Within QSGW with the vertex, half-Heusler SnPtZr is found to have an E_g (QSGW with vertex corrections) of 1.13 eV and a lowest direct QP bandgap (QSGW incl. vertex correction) of 1.89 eV.